Q: What does r2SCAN+rVV10 give for Pt-site Al (AlPt) (8-fold site) in Zn7AuPt2 [P3m1, trigonal] (substitution level 1/6)?
A: The substitution energy is 1.69 eV.

Task: estimate the DFT (PBEsol) result for Ag-site Pb (PbAg) (site 2 of 2) in SnAg2MgTe4 [I-4, tetragonal] (substitution level 1/8) (remark: doubtful).
Answer: substitution energy 0.29 eV

Q: What does DFT (r2SCAN) give for B-site Ga (GaB) (next to 1 As and 3 P) in Al3B3P4As2 [Cm, monoclinic] (substitution level 1/6)?
A: The substitution energy is -1.32 eV.

Q: What does hybrid DFT (HSE06) give for Ge-site Sn (SnGe) in Rh6HfGe3P [P-6m2, hexagonal] (substitution level 1/9) (remark: doubtful: it includes the strain energy of another functional's geometry)?
A: The substitution energy is 0.87 eV.